DFT results

MnNbMoO6 (P42nm) was studied in r2SCAN+U, where its largest on-site spin moment (sphere-integrated) equals 4.06 μB and its min E(other magnetic orders) − min E(altermagnetic orders) equals -19 meV per magnetic atom.